First-principles data

HfV2 in P6_3/mmc
functional: r²SCAN
magnetic moment: 0.0 μB per atom

Zr4NbAu3 in P4/mmm
functional: r²SCAN
formation energy: -0.4 eV per atom

nickel(II) sulfate in Cmcm
functional: r2SCAN+U
mean spins with what they induce (Ni): 2 μB

Ag5SbSe4 in Cmc2_1
functional: r²SCAN
electron effective mass: 0.16 electron masses

silver(II) fluorosulfate in P-1
functional: r2SCAN+rVV10
hole mass (at 5° from the normal to the ac plane): 2.0 m_e
hole mass (at 4° from a): 5.9 m_e

CaCuP2O7 in P-1
functional: r2SCAN+U
mean spins with what they induce (Cu): 1 μB

SrTaSbO6 in P-31c
functional: r²SCAN
electron mass (in the ab plane): 0.56 m_e

Ti5As2S in Pbam
functional: r²SCAN
colour CIELAB (L*): 79
colour CIELAB (a*): -3
colour CIELAB (b*): 4
colour CIELAB (C*): 5